First-principles data

product complex of the gas-phase reaction Zr(N(CH3)2)4 + HOSiH2OSiH2OH → Zr(OSiH2OSiH2OH)(N(CH3)2)3 + HN(CH3)2, singlet; second reactant: a molecular model of a pair of neighbouring silanols; surface modeled: silica / ωB97X-D3(BJ) / Zr–N distance (bond broken in the reaction): 2.49 Å / Mayer bond index of the Zr-N bond that the reaction cleaves: 0.29 / H–O distance (bond broken in the reaction): 2.85 Å / Mayer bond index of the H-O bond that the reaction cleaves: 0.00 / Zr–O distance (bond formed in the reaction): 2.00 Å / Mayer bond order of the Zr–O bond formed in the reaction: 0.75
second transition state in the aqueous cleavage of the Zr-N bond of Zr(OH)3-NH2 (a cluster model of the oxidised surface of a nitride of Zr) by HF with H3O⁺, 3 further explicit waters, etchant at 1 mol/L, its parts already together, a path on which the metal first binds the new group; at this point: Zr-N breaks / B3LYP-D4/C-PCM / Zr–N_LG distance (LG: leaving group): 3.017 Å / magnitude of the imaginary vibrational frequency: 162 cm⁻¹
gaseous Zr(NMe2)3, name: tris(dimethylamido)zirconium / ωB97X-D3(BJ) / distance between the central Zr atom and a coordinating N atom: 2.039 Å / angle between two Zr–N bonds: 119 deg
gas-phase reaction Zr(N(CH3)2)4 + SiH3NHSiH3 → Zr(N(SiH3)2)(N(CH3)2)3 + HN(CH3)2, second reactant: a molecular model of an imide bridge; surface modeled: silicon nitride / ωB97X-D3(BJ) / length of the first reactant's zirconium–nitrogen bond undergoing reaction: 2.05 Å / Mayer bond order of the reacting Zr-N bond in the first reactant: 0.90 / Zr Hirshfeld charge (first reactant): 0.67 e / r(H-N) for the reacting bond of reactant 2: 1.01 Å / MBO(H–N) for the reacting bond in the second reactant: 0.91
the first transition state in the aqueous cleavage of the Zr-N bond of ZrF3-NHZr(OH)3 (a cluster model of the oxidised surface of a nitride of Zr) by H2O2 (keeping its O-O bond), 3 further explicit waters, etchant at 1 mol/L, a path on which the metal first binds the new group; at this point: Zr-O forms / B3LYP-D4/C-PCM / Zr–N_LG distance (LG: leaving group): 2.299 Å / magnitude of the imaginary vibrational frequency: 99 cm⁻¹ / bond-forming Zr–O distance: 3.285 Å / attack angle relative to the bond to the leaving group: 88 deg